Computed values

compound  symmetry  system  method  remark  result  measured
CsCl-type BrK  -  at 4 GPa  LDA  -  calculated direct gap Eg,dir 4.793 eV  BrK (Fm-3m) at ambient pressure: band gap 7.6 eV
AuMnSb  F-43m, cubic  -  MACE-MPA-0 (machine-learned potential)  not the ground state  minimum optical phonon frequency ω_min at the Γ point (imaginary modes negative) 112.1 cm⁻¹  -
Ge2SbTe5V  P3m1, trigonal  -  r²SCAN  -  DOS within ~0.2 eV of EF 0.391 states/eV per atom; DOS spin polarization near EF 83.84 %; maximum site-projected spin moment 2.216 μ_B  -
F6InTl2V  Fm-3m, cubic  -  PBE  doubtful: it includes the strain energy of another functional's geometry  formation energy from the elements -2.28 eV/atom  -
ordered Hf0.5Zr0.5O2  P-4m2, tetragonal  -3% biaxial strain in the (001) plane  PBEsol  -  strain-induced change in total energy 39.15 meV/atom; average in-plane normal stress (+ tensile, − compressive) -19.48 GPa  -
SSe7SnW3  P3m1, trigonal  -2.4% biaxial strain in the (0001) plane, other dimensions held  LDA  -  DOS within ~0.4 eV of EF 0.188 states/eV per atom  -
CsCl-type MgPd  Pm-3m, cubic  -  PBEsol  -  a 3.145 angstrom; mass density 6.979 g/cm3; average nearest-neighbor distance 2.724 angstrom; smallest separation between any palladium atom and another atom 2.724 angstrom  a = 3.17 Å (B2)
Se4V3  -  nanosheet  PW91  -  calculated energy gap 0.00 eV  -
rutile SnO2  P42/mnm  -  PW91  -  minimum optical phonon frequency ω_min at the Γ point (imaginary modes negative) 72.65 cm⁻¹  -
AgAu3O8  Amm2, orthorhombic  -  r2SCAN+rVV10  doubtful: so small a gap may close between the k-points  calculated energy gap 0.04 eV  -
CoNi2Si6  P-3m1, trigonal  +0.75% biaxial strain in the (0001) plane  PBE  -  a 3.849 angstrom; c-axis length 9.300 angstrom; mass density 4.799 g/cm3; average nearest-neighbor distance 2.322 angstrom; shortest Co–neighbor distance in the first coordination shell 2.285 angstrom; maximum distance from Co to its first-shell neighbors 2.336 angstrom  -
HfTa2Nb2N5  I4mm  -  PBEsol  -  V/N 10.7 A^3/atom  -
O6Si2Sn  C2, monoclinic  at 16 GPa  PBE0@PBE  -  calculated direct gap Eg,dir 6.049 eV  -
ordered CsCl0.5Br0.5  P4mm, tetragonal  -  PET-OMAD-S (machine-learned potential)  -  formation energy from the elements -1.94 eV/atom  -
CdSeSnTe  P4/mmm, tetragonal  -  PET-OMAD-S (machine-learned potential)  -  shear modulus (VRH average) 24.61 GPa; E_VRH 64.03 GPa; elastic tensor component C11 77.96 GPa; elastic tensor component C12 51.31 GPa; elastic tensor component C13 24.21 GPa; elastic tensor component C33 128.7 GPa  -
MoS4Ta  -  nanosheet  PBEsol  -  WF 6.00 eV  -
ordered Cd0.5Zn0.5S  Pm, monoclinic  -  PBEsol  -  average electron effective mass 0.14 m0  -
NbReSi  P-62m, hexagonal  -  PET-OMat-S (machine-learned potential)  -  formation energy from the elements -0.50 eV/atom  -
AlGa3In2Sb6  Cm, monoclinic  +1.2% shear strain between [010] and [100]  SevenNet-l3i5 (machine-learned potential)  -  strain-induced change in total energy 0.233 meV/atom; τ_shear 0.196 GPa  -
Al2PtRh  P4/mmm, tetragonal  -  PBEsol  -  DOS within ~0.2 eV of EF 0.412 states/eV per atom; avg. Fermi velocity vF 5.800 10⁵ m/s  -
TiHf3C3N  R3m  +1% biaxial strain in the (0001) plane, other dimensions held  PBEsol  -  average nearest-neighbor distance 2.249 angstrom; shortest N–neighbor distance in the first coordination shell 2.258 angstrom; maximum distance from N to its first-shell neighbors 2.270 angstrom  -
CGeSi4  P3m1  -  GFN1-xTB (tight binding)  without LO-TO splitting  highest phonon wavenumber at q = 0 (without LO–TO splitting) 518 cm⁻¹  -
ScCdInC2  P-4m2  -  PBE  without LO-TO splitting  highest phonon wavenumber at q = 0 (without LO–TO splitting) 440 cm⁻¹  -
BP2Sb  R3m, rhombohedral  -  MS2  -  DOS within ~0.2 eV of EF 0.268 states/eV per atom; avg. Fermi velocity vF 5.581 10⁵ m/s  -
SiC  P3m1  -  PBE  -  calculated direct gap Eg,dir 2.872 eV  SiC (cubic, F-43m): smallest direct gap 6.0 eV (300 K)
CdNiTb4  F-43m, cubic  -  PBE  -  formation energy from the elements -0.30 eV/atom  -
Al3CuNi2  P4mm, tetragonal  +2.4% uniaxial strain along [001], other dimensions held  MACE-MPA-0 (machine-learned potential)  -  strain-induced change in total energy 4.598 meV/atom; stress along the uniaxial loading direction (positive for tension) 4.648 GPa  -
AlB5N4P2  Cm, monoclinic  -  PBE+D3  doubtful  average electron effective mass 3.50 m0  -
ordered Hf0.25Ti0.75O2  Cmmm, orthorhombic  -  PBE  -  hole effective mass mh* harmonically averaged over directions 2.688 m0  -
PdSi2Ti  P21/m, monoclinic  -1.6% biaxial strain in the (100) plane  PBE  -  DOS within ~0.2 eV of EF 0.343 states/eV per atom; strain-induced change in total energy 4.323 meV/atom; average in-plane normal stress (+ tensile, − compressive) -2.809 GPa  -
WMo  Cmmm  -1% biaxial strain in the (001) plane  PBEsol  -  strain-induced change in total energy 4.706 meV/atom; average in-plane normal stress (+ tensile, − compressive) -5.013 GPa  -
HfO9Pb3Ti2  Cmmm, orthorhombic  -  SevenNet-0+D3(BJ) (machine-learned potential)  -  formation energy from the elements -2.47 eV/atom  -